First-principles data

ordered Ta0.5Nb0.5Te4 (P422) by GGA-PBEsol (remark: doubtful: the cell and its end members may not have kept one structure) => ΔE_mix vs. P4/mcc NbTe4 and P4/mcc TaTe4 -0.858 meV atom⁻¹